DFT results

Task: estimate the HSE06 on r2SCAN+rVV10 geometries result for HfO2 in the orthorhombic Pbcn structure with 3.12% Ca and 6.25% Ta substitution on the cation sublattice (relaxed lattice parameters and positions (zero stress), one Hf29Ta2CaO64 SQS, no configurational averaging) (remark: not checked against measurements).
Answer: energy relative to the polar Pca21 phase -8.4 meV per formula unit

Q: What does r2SCAN give for antipolar orthorhombic (Pbca) ZrO2 with Y on 12.5% of the cation sites, Ge on 6.25% of the cation sites and compensating vacancies on 3.12% of the O sites (stress-free, one quasi-random Zr26Y4Ge2O62 cell) (remark: not checked against measurements; the polar phase is strongly distorted)?
A: The energy relative to the polar Pca21 phase is 5.4 meV per formula unit.

Task: estimate the LDA result for layer-doped t-HfO2 (P42/nmc, Y cation fraction 12.5%, adjacent cation planes parallel to the polar phase's ac plane filled in succession, charge compensated by vacancies on 3.12% of the O sublattice) (no external stress, supercell composition Hf28Y4O62) (remark: the same calculation in r2SCAN+rVV10 missed its lab check; the tetragonal cell is distorted, and is tetragonal only on average).
Answer: energy relative to the polar Pca21 phase -11.4 meV per formula unit

Q: What does r2SCAN give for antipolar Pbca-Hf0.5Zr0.5O2 with 6.25% of the host cations replaced by yttrium and 6.25% by phosphorus (relaxed lattice parameters and positions (zero stress), one Hf14Zr14Y2P2O64 SQS, no configurational averaging) (remark: not checked against measurements)?
A: The energy relative to the polar Pca21 phase is 17.2 meV per formula unit.

Q: What does LDA give for monoclinic ZrO2, space group P21/c, with Ca on 6.25% and Ta on 12.5% of cation sites (relaxed lattice parameters and positions (zero stress), one Zr26Ta4Ca2O64 SQS, no configurational averaging) (remark: not checked against measurements)?
A: The energy relative to the polar Pca21 phase is -51.1 meV per formula unit.

Task: estimate the HSE06 on r2SCAN+rVV10 geometries result for non-polar orthorhombic (Pbcn) ZrO2 with Se on 6.25% of the anion sites (stress-free, Zr32O60Se4 cell) (remark: not checked against measurements).
Answer: energy relative to the polar Pca21 phase -2.4 meV per formula unit

Q: What does r2SCAN+rVV10 give for monoclinic (P21/c) ZrO2 with Sc on 3.12% of the cation sites and H on 1.56% of the anion sites (stress-free, one quasi-random Zr31ScO63H cell) (remark: not checked against measurements)?
A: The energy relative to the polar Pca21 phase is -36.2 meV per formula unit.

Q: What does r2SCAN give for Hf0.75Zr0.25O2 in the tetragonal P42/nmc structure with Y replacing 12.5% of the cations, charge-balanced by vacancies on 3.12% of the O sites (relaxed lattice parameters and positions (zero stress), one Hf21Zr7Y4O62 SQS, no configurational averaging) (remark: the same calculation in r2SCAN+rVV10 missed its lab check; the tetragonal cell has distorted in this method)?
A: The energy relative to the polar Pca21 phase is -0.9 meV per formula unit.

Q: What does LDA give for antipolar orthorhombic (Pbca) ZrO2 with La on 3.12% of the cation sites and H on 1.56% of the anion sites (stress-free, one quasi-random Zr31LaO63H cell) (remark: not checked against measurements)?
A: The energy relative to the polar Pca21 phase is -10.4 meV per formula unit.

Q: What does PBEsol give for ZrO2 in the tetragonal P42/nmc structure with Ho replacing 18.8% of the cations, charge-balanced by vacancies on 4.69% of the O sites (relaxed lattice parameters and positions (zero stress), one Zr26Ho6O61 SQS, no configurational averaging) (remark: the same calculation in r2SCAN+rVV10 missed its lab check; the polar phase is strongly distorted; a more distorted form of the stress-free polar phase is lower; nearer to cubic than to tetragonal)?
A: The energy relative to the polar Pca21 phase is -68.0 meV per formula unit.

Task: estimate the HSE06 on r2SCAN+rVV10 geometries result for Ho-doped orthorhombic Pbcn HfO2 with 6.25% of cation sites doped and charge-compensating O vacancies on 1.56% of O sites (relaxed lattice parameters and positions (zero stress), one Hf30Ho2O63 SQS, no configurational averaging) (remark: not checked against measurements).
Answer: energy relative to the polar Pca21 phase 30.3 meV per formula unit

Q: What does r2SCAN+rVV10 give for antipolar Pbca-HfO2 with 3.12% of the host cations replaced by scandium and 3.12% by phosphorus (relaxed lattice parameters and positions (zero stress), one Hf30ScPO64 SQS, no configurational averaging) (remark: not checked against measurements)?
A: The energy relative to the polar Pca21 phase is -5.3 meV per formula unit.

Task: estimate the LDA result for monoclinic (P21/c) HfO2 with Al on 12.5% of the cation sites and Mo on 6.25% of the cation sites (stress-free, one quasi-random Hf26Al4Mo2O64 cell) (remark: not checked against measurements).
Answer: energy relative to the polar Pca21 phase -64.5 meV per formula unit

Task: estimate the PBEsol result for m-phase Hf0.5Zr0.5O2 (P21/c), Si dopant at 3.12% of cation sites, non-charge-compensated O vacancies at 3.12% of O sites (relaxed lattice parameters and positions (zero stress), one Zr16Hf15SiO62 SQS, no configurational averaging) (remark: not checked against measurements).
Answer: energy relative to the polar Pca21 phase -34.9 meV per formula unit

Q: What does HSE06 on r2SCAN+rVV10 geometries give for tetragonal P42/nmc ZrO2 co-doped with Al on 3.12% of cation sites and Cl on 1.56% of anion sites (relaxed lattice parameters and positions (zero stress), one Zr31AlO63Cl SQS, no configurational averaging) (remark: the same calculation in r2SCAN+rVV10 missed its lab check)?
A: The energy relative to the polar Pca21 phase is 24.4 meV per formula unit.

Q: What does r2SCAN+rVV10 give for antipolar orthorhombic (Pbca) HfO2 with Y on 12.5% of the cation sites and Mo on 6.25% of the cation sites (stress-free, one quasi-random Hf26Y4Mo2O64 cell) (remark: not checked against measurements)?
A: The energy relative to the polar Pca21 phase is -7.9 meV per formula unit.

Task: estimate the r2SCAN+rVV10 result for antipolar orthorhombic Hf0.5Zr0.5O2 (Pbca) with 3.12% C substitution on the anion sublattice and 3.12% compensating vacancies on the O sublattice (relaxed lattice parameters and positions (zero stress), one Hf16Zr16C2O60 SQS, no configurational averaging) (remark: not checked against measurements).
Answer: energy relative to the polar Pca21 phase -7.6 meV per formula unit

Q: What does r2SCAN+rVV10 give for monoclinic ZrO2, space group P21/c, with Y on 12.5% and W on 6.25% of cation sites (relaxed lattice parameters and positions (zero stress), one Zr26Y4W2O64 SQS, no configurational averaging) (remark: not checked against measurements)?
A: The energy relative to the polar Pca21 phase is -27.5 meV per formula unit.

Task: estimate the r2SCAN+rVV10 result for monoclinic (P21/c) HfO2 with La on 6.25% of the cation sites, compensating vacancies on 1.56% of the O sites and uncompensated vacancies on 3.12% of the O sites (stress-free, one quasi-random Hf30La2O61 cell) (remark: not checked against measurements).
Answer: energy relative to the polar Pca21 phase -17.2 meV per formula unit

Q: What does r2SCAN give for non-polar orthorhombic (Pbcn) HfO2 with Y on 6.25% of the cation sites and Mo on 3.12% of the cation sites (stress-free, one quasi-random Hf29Y2MoO64 cell) (remark: not checked against measurements)?
A: The energy relative to the polar Pca21 phase is 20.3 meV per formula unit.

Task: estimate the r2SCAN+rVV10 result for monoclinic HfO2 (space group P21/c) in which lanthanum substitutes for 12.5% of the cations, filling one by one consecutive cation layers normal to b of the polar phase, and 3.12% of the oxygen sites are left empty to compensate (no external stress, supercell composition Hf28La4O62) (remark: not checked against measurements).
Answer: energy relative to the polar Pca21 phase -15.8 meV per formula unit

Q: What does r2SCAN+rVV10 give for tetragonal P42/nmc ZrO2 co-doped with V on 3.12% of cation sites and N on 1.56% of anion sites (relaxed lattice parameters and positions (zero stress), one Zr31VO63N SQS, no configurational averaging) (remark: this method missed its lab check)?
A: The energy relative to the polar Pca21 phase is 14.6 meV per formula unit.

Q: What does r2SCAN give for monoclinic ZrO2, space group P21/c, with Ge on 3.12% and Ce on 3.12% of cation sites (relaxed lattice parameters and positions (zero stress), one Zr30GeCeO64 SQS, no configurational averaging) (remark: not checked against measurements)?
A: The energy relative to the polar Pca21 phase is -40.6 meV per formula unit.

Task: estimate the LDA result for monoclinic ZrO2, space group P21/c, with Ca on 6.25% and Nb on 12.5% of cation sites (relaxed lattice parameters and positions (zero stress), one Zr26Nb4Ca2O64 SQS, no configurational averaging) (remark: not checked against measurements).
Answer: energy relative to the polar Pca21 phase -52.1 meV per formula unit

Q: What does LDA give for antipolar orthorhombic (Pbca) ZrO2 with Mg on 3.12% of the cation sites and Ta on 6.25% of the cation sites (stress-free, one quasi-random Zr29Ta2MgO64 cell) (remark: not checked against measurements)?
A: The energy relative to the polar Pca21 phase is -13.0 meV per formula unit.

Q: What does PBEsol give for cation-anion co-doped m-Hf0.5Zr0.5O2 (P21/c), La on 3.12% of cation sites, H on 1.56% of anion sites (relaxed lattice parameters and positions (zero stress), one Zr16Hf15LaO63H SQS, no configurational averaging) (remark: not checked against measurements)?
A: The energy relative to the polar Pca21 phase is -41.8 meV per formula unit.

Task: estimate the PBEsol result for Mg/Nb co-doped tetragonal HfO2 (P42/nmc) with 6.25% Mg and 12.5% Nb on the cation sites (relaxed lattice parameters and positions (zero stress), one Hf26Nb4Mg2O64 SQS, no configurational averaging) (remark: the same calculation in r2SCAN+rVV10 missed its lab check; the tetragonal cell is distorted, and is tetragonal only on average).
Answer: energy relative to the polar Pca21 phase 49.4 meV per formula unit

Task: estimate the HSE06 on r2SCAN+rVV10 geometries result for antipolar orthorhombic (Pbca) Hf0.75Zr0.25O2 with Gd on 6.25% of the cation sites and compensating vacancies on 1.56% of the O sites (stress-free, one quasi-random Hf23Zr7Gd2O63 cell) (remark: not checked against measurements).
Answer: energy relative to the polar Pca21 phase -8.9 meV per formula unit

Q: What does r2SCAN give for antipolar orthorhombic (Pbca) ZrO2 with Se on 3.12% of the anion sites (stress-free, Zr32O62Se2 cell) (remark: not checked against measurements)?
A: The energy relative to the polar Pca21 phase is -15.8 meV per formula unit.

Task: estimate the PBEsol result for antipolar orthorhombic (Pbca) ZrO2 with Ba on 3.12% of the cation sites and Mo on 3.12% of the cation sites (stress-free, one quasi-random Zr30BaMoO64 cell) (remark: not checked against measurements).
Answer: energy relative to the polar Pca21 phase -14.5 meV per formula unit

Q: What does r2SCAN give for monoclinic HfO2, space group P21/c, with Mg on 6.25% and Ta on 12.5% of cation sites (relaxed lattice parameters and positions (zero stress), one Hf26Ta4Mg2O64 SQS, no configurational averaging) (remark: not checked against measurements)?
A: The energy relative to the polar Pca21 phase is -73.1 meV per formula unit.

Task: estimate the PBEsol result for t-phase (P42/nmc) ZrO2 containing 6.25 at.% Al on a cation basis and compensating V_O on 1.56% of the O sites, with Al successively filling adjacent cation planes parallel to (001) of the polar phase (no external stress, supercell composition Zr30Al2O63) (remark: the same calculation in r2SCAN+rVV10 missed its lab check).
Answer: energy relative to the polar Pca21 phase 5.7 meV per formula unit